First-principles data

r2SCAN meta-GGA gives orthorhombic Sn$_{2}$TiTaO$_{6}$ (Pmm2, orthorhombic) ((001)-plane biaxial strain: +1%) an electronic density of states near the Fermi level (within about 0.2 eV) of 0.312 states/eV per atom, a strain energy of 1.759 meV per atom and a half-trace of the in-plane stress tensor (compression negative) of 1.729 GPa.
DFT-LDA gives a sheet of SnS an EA of 3.41 eV.
rev-vdW-DF2 gives InScAsCl (R3m) (at 4 GPa) a hole effective mass (harmonic mean over directions) of 1.041 mₑ.
rev-vdW-DF2 predicts that trigonal As$_{4}$NI (P3m1, trigonal) has an electronic density of states near the Fermi level (within about 0.4 eV) of 0.325 states/eV per atom.